First-principles data

Formula; Symmetry; System; Method; Formation energy per atom [eV atom⁻¹]
orthorhombic Ba2CuO3; Immm, orthorhombic; -; PBEsol; -2.05
tetragonal LaFeGe; P4/nmm, tetragonal; -; MACE-MPA-0 (machine-learned potential); -0.48
Ti2AgAu; P2/m; 4 + 4 superlattice; MACE-MPA-0 (machine-learned potential); -0.14
Hf2Ti2In; Pmmm; 1 + 1 superlattice; r²SCAN; -0.09